DFT results

- MgLu2SiO6 (I4/m): GGA-PBEsol softest optical mode frequency at q = 0 (negative if unstable) -200.8 1/cm, direction-averaged optical dielectric constant 4.342, directionally averaged long-wavelength refractive index 2.084, optical anisotropy Δn (ne − no) 0.107